Simulation summary

Q: What does r2SCAN give for orthorhombic IrMgSi (space group Pnma, No. 62)?
A: The EFG V_zz (Ir) is 8.52 ×10²¹ V/m² and the asymmetry parameter of the electric field gradient at Ir is 0.34.

Q: What does r2SCAN give for V5ZnAl4 (space group P4/mmm)?
A: The energy above hull (E_hull) is 38 meV/atom.